Computed values

BaSrIrO4 in I4mm
functional: r2SCAN+rVV10
remark: doubtful
density of states within about 0.4 eV of the Fermi level: 0.420 states/eV per atom

B11 TiAg(100) surface, 10.2 Å film
functional: GGA-PBE
work function: 3.62 eV

ordered Mo0.5W0.5Te2 in C2/m, free-standing 2D crystal, 2 layers
functional: rVV10
ionization potential: 4.89 eV

HfTiO4 in C2/m, (100) surface, 15.0 Å film
functional: GGA-PBEsol
ionization potential: 6.06 eV

Ti2HfCN2 in P3m1, V substituting for Ti (next to 3 C and 3 N), 25% V
functional: r²SCAN
density of states within about 0.4 eV of the Fermi level: 0.382 states/eV per atom

theta-Al2O3(001) surface, 16.5 Å film
functional: HSE06@PBE
electron affinity: 3.32 eV
measured: Al2O3 (phase not stated): electron affinity = 1.92 eV

ZrRuNiSi2 in I-4m2, V_Ru^× defect, 25-atom cell, from the pure elements
functional: r²SCAN
formation energy: 1.43 eV

covellite CuS, Br_S defect (4-fold site), 5.56% Br
functional: r²SCAN
lattice constant a: 3.790 Å
lattice constant c: 16.45 Å
mean distance from the doped site to its 4 nearest neighbours: 2.554 Å
change in volume per atom: 1.746 %

Mg6Te5Se in P31m
functional: PET-OMat-S (machine-learned potential)
volume: 33.1 Å³/atom

As2Se3 in C2/m, sheet, 1 layer
functional: PBE+D3
hole mass (harmonic mean over directions): 0.443 m_e

Au2PdSn3 in P-3m1, Zn_Pd defect, 25% Zn
functional: GGA-PBEsol
lattice constant a: 4.256 Å
lattice constant c: 16.52 Å
mean distance from the doped site to its 8 nearest neighbours: 2.759 Å
change in volume per atom: 0.945 %

fcc Cd(001) surface, 9.0 Å film
functional: GGA-PBE
work function: 4.05 eV
measured: Cd (hcp (A3), P63/mmc): work function = 3.92 eV (thermionic)

HfZrMo2C4 in C2/m
functional: PET-MAD-S 1.6 (machine-learned potential)
volume: 11.4 Å³/atom

PtPdNi2Si2(11-20) surface in P3m1, 7.7 Å film
functional: r²SCAN
density of states within about 0.2 eV of the Fermi level: 0.481 states/eV per atom

B2 CoAl
functional: GGA-PBEsol
volume: 11.3 Å³/atom

NaAgLi2S2 in P-4m2
functional: LAK
calculated band gap: 2.49 eV

NbWSi4 in Cmmm, neutral Nb-on-W antisite, 36-atom cell
functional: r²SCAN
density of states within about 0.4 eV of the Fermi level: 0.253 states/eV per atom

Fe4Ni3(110) surface in C2/m, 3.9 Å film
functional: RPBE
magnetic moment: 1.92 μB/atom

Mg2PCl in R3m, Se substituting for Cl, under +1.2% of biaxial strain in the (0001) plane (on the ordered crystal's own axes), 1 in 7
functional: GGA-PBE
remark: doubtful: the moment doesn't fit the electron count, so bands are partly filled on this k-mesh
net spin moment of the cell: 0.556 μB
largest spin moment on one atom: 0.039 μB

Ti2ZrCN2 in I4/mmm
functional: GGA-PBEsol
elastic constant C33: 628.0 GPa
elastic constant C44: 170.3 GPa
Poisson's ratio (Hill average): 0.215
longitudinal speed of sound in a polycrystal: 9.294 km/s
transverse speed of sound in a polycrystal: 5.601 km/s
elastic Debye temperature: 841.1 K

yuanjiangite (AuSn)
functional: GGA-PBEsol
density of states within about 0.2 eV of the Fermi level: 0.317 states/eV per atom
mean Fermi velocity: 11.41 10⁵ m/s

TiNb2N3 in P2_1/m
functional: r²SCAN
lattice constant a: 2.963 Å
lattice constant b: 5.420 Å
lattice constant c: 7.825 Å

Ga4TeSeS2 in Cm, free-standing 2D crystal, 2 layers
functional: rev-vdW-DF2
electron effective mass: 0.18 m_e

CuFe2O4 in Fd-3m
functional: GGA-PBEsol
magnetic moment: 0.43 μB/atom
measured: saturation moment per atom = 0.186 μB (spinel, from saturation magnetisation)

Cu2InAlO4(010) surface in C2/m, 6.1 Å film
functional: GGA-PBEsol
surface energy: 0.91 J/m2

6H-ZnS(10-10) surface, 4.4 Å film
functional: GGA-PBEsol
surface energy: 0.89 J/m2

wurtzite CdTe in P63mc, In substituting for Cd, 1 in 18
functional: PET-OMat-S+D3(BJ) (machine-learned potential)
substitution energy: 0.43 eV

Tl3NbSe4 in I-43m, Ti_Nb defect, 1 in 4
functional: GGA-PBE
substitution energy: 0.41 eV

ScGaAl2N4 in Pm, Zr_Sc defect, under +3% of biaxial strain in the (010) plane ({11-20} on the underlying hexagonal axes), 1 in 4
functional: r²SCAN
net spin moment of the cell: 1 μB
largest spin moment on one atom: 0.176 μB

zinc-blende BN(110) surface, 7.7 Å film
functional: GGA-PBE
surface energy: 2.76 J/m2

D019 WCo3
functional: r²SCAN
density of states within about 0.2 eV of the Fermi level: 0.598 states/eV per atom
spin polarisation near the Fermi level: 19.31 %
largest spin moment on one atom: 0.763 μB

wurtzite SiC(10-10) surface, 10.7 Å film, hydrogen-capped
functional: PET-OMAD-S (machine-learned potential)
surface energy relative to the bulk and H2 molecules: -0.027 J/m²